Crystal	Symmetry	Theory	Result
ordered Hf0.25Ti0.75In	Pmma	r²SCAN	Hf 5d orbital occupancy per atom 3.2; band center ε_5d − EF of occupied Hf states -2.06 eV; Ti 3d orbital occupancy per atom 2.9; band center ε_3d − EF of occupied Ti states -1.53 eV; In 5s orbital occupancy per atom 1.1; band center ε_5s − EF of occupied In states -6.48 eV
La3Pd4P4	Immm	r²SCAN	P 3p orbital occupancy per atom 3.7; band center ε_3p − EF of occupied P states -3.84 eV